{"compound": "the transition state of the gas-phase oxidative addition NbCp(CO)3 + CH4 → NbH(CH3)Cp(CO)3", "system": "singlet path", "method": "ωB97X-D3(BJ)", "magnitude of the imaginary frequency [cm-1]": 983, "C-H distance (additional bond between the two reactants) [Å]": 1.63, "C-H Mayer bond order (additional bond between the two reactants)": 0.26, "total Hirshfeld charge on the first reactant's atoms [e]": 0.05}
{"compound": "gas-phase TS for protolytic formation of Ru(CH₃O)F₄ from RuF₅ and CH₃OH with release of HF", "system": "S = 3/2", "method": "ωB97X-D3(BJ)", "magnitude of the imaginary frequency [cm-1]": 471, "total Hirshfeld charge on the first reactant's atoms [e]": -0.10, "net spin population on the first reactant's atoms": 2.88}